DFT results

According to rev-vdW-DF2, Ru(10-15) with adsorbed cyclo-C(C)CCCCHCH has a shortest interfacial C–Ru bond, adsorbate C to surface Ru of 1.97 angstrom, a length of the longest C-C bond within the adsorbed species of 1.47 angstrom and a C–H bond distance in the adsorbate of 1.09 angstrom.